{"compound": "reduced-density amorphous InGaZnO4 (ρ = 4.75 g cm⁻³)", "system": "Zn atom (neighbours O at 1.82, 1.89 and 2.06 Å; nearest metal Ga at 2.97 Å; 1.95 Å from the defect) at an O vacancy (charge +2; the missing O was bonded to 1 In, 1 Ga and 2 Zn; nearest metals Zn at 2.0 Å, Ga at 2.1 Å, Zn at 2.1 Å, In at 2.9 Å and Zn at 3.1 Å)", "method": "HSE06 on r2SCAN geometries", "remark": "such values missed their lab check; a learned potential made the glass; the sign means little, as η is near 1", "quadrupole coupling C_Q of ⁶⁷Zn [MHz]": -47.6, "field-gradient asymmetry η": 1}